Crystal & Symmetry & System & Functional & Remark & Result \\
\hline
perovskite SrHfO₃ supercell of 8 formula units with 1 Sr replaced by Bi and another 1 by Na & - & minimum-energy configuration among those sampled, fully optimized, P1 symmetry, a ≤ b ≤ c in pseudocubic notation, monodomain, clamped-cell response at 0 K & DFT (PBEsol) & not checked against measurements; functionals give different space groups; seems to include a switch that may be irreversible; the cell is polar, so this may be a frozen ferroelectric's response & large-signal εr (E ∥ c, ±1 MV/cm) 102; field-induced polarization at 1 MV/cm along c (stiffer field polarity) 4.25 μC cm⁻²; Wst at 1 MV/cm (along c, stiffer sense) 1.91 J/cm³; P_ind (1 MV/cm, c axis, softer polarity) 13.67 μC cm⁻²; energy storage density at 1 MV/cm in the softer direction along the c axis 1.97 J/cm³ \\
(Zn, Hf) co-doped layered hexagonal GaN with 16.7% Zn and 16.7% Hf on the cation sites, layers held flat & - & 0% biaxial strain relative to the wurtzite phase's (0001) plane, one Ga₃₂Zn₈Hf₈N₄₈ SQS cell & r²SCAN+rVV10 & - & effective coordination number of nitrogen 3.2; mean bond length around N 1.899 Å \\
Al4Sb3As & P-43m & interstitial P, an ordered alloy & DD-RSH-CAM & a lower state may be missing; a further charge may be stable; this method missed its lab check & lowest stable charge state -1 e \\
beta-Ga₂O₃ & C2/m, #12 & W_{Ga}, charge +1, spin 1, on the Ga site with 6 O at a mean 2.00 Å, about C1 symmetry, nucleus: Ga with 4 O at 1.82 to 1.87 Å, 3.36 Å from the atom with the most spin & r²SCAN on HSE06 geometries & - & ⁶⁹Ga quadrupolar coupling constant CQ 18.8 MHz; net unpaired spin inside the atomic Voronoi polyhedron 0.007 electrons \\